Simulation summary

The neutral point defect v_Al in tetragonal PtAlO4 (space group I41md) (24-atom simulation cell) was studied in PBEsol, where its near-Fermi-level density of states (DOS, window half-width ≈ 0.4 eV) equals 0.608 states/eV per atom.